DFT results

Q: What does r2SCAN+D3(BJ) give for SnCd2MgO4 [#38] (+2% axial strain along [010] at fixed cross-section)?
A: The hole mass (harmonic mean over directions) is 0.786 m_e, the energy relative to the unstrained cell is 1.423 meV/atom and the uniaxial stress, positive in tension is 1.799 GPa.

Task: estimate the DFT (LDA) result for Ge3Si3N8 [#174].
Answer: calculated band gap 3.21 eV